Computed values

orthorhombic Co5 Ge1 Mn6 in Cmmm | PET-OMat-S (machine-learned potential) | E$_{form}$: -0.09 eV per atom
trigonal Co1 Ir1 La1 O6 in P312, (11$\bar{2}$0) slab, film 5.0 angstroms in thickness | r²SCAN+rVV10 | ionization potential: 6.34 eV
tetragonal In1 Mg3 Pd2 in P4/mmm, (110) slab, film 6.6 angstroms in thickness | r2SCAN | density of electronic states g(E) within roughly 0.2 eV on either side of the Fermi level: 0.281 states/eV per atom
orthorhombic Al1 B1 In1 P3 in Pmn2$_1$ | PBEsol (remark: without LO-TO splitting) | top zone-centre optical mode: 673 cm⁻¹
S4 Sb6 Se2 Te3, neutral antisite S on the Se sublattice (3-fold site) in a sheet, 30-atom simulation cell | HISS | calculated width of the largest electronic gap close to E$_F$: 1.194 eV | calculated energy of the lowest unoccupied state relative to the highest occupied state: 1.194 eV
tetragonal Si2 Y3 in P4/mbm | HSEsol | bulk modulus B$_0$: 84 GPa
cubic Pt3 Yb1 in Pm$\bar{3}$m, Fe incorporated on the Pt sublattice, site fraction 1/24 | r²SCAN+SOC (remark: 4f moments left out) | density of electronic states g(E) within roughly 0.4 eV on either side of the Fermi level: 0.699 states/eV per atom | total spin magnetic moment of the cell: 4.536 Bohr magnetons | maximum site-projected spin moment: 3.349 Bohr magnetons | max. abs. orbital moment on a single atom: 0.076 Bohr magnetons
monoclinic I1 Mg1 Sb1 Se2 in C2/m, (100) slab, film 13.2 angstroms in thickness | GW (G0W0 from PBEsol) | calculated minimum vertical band gap: 2.058 eV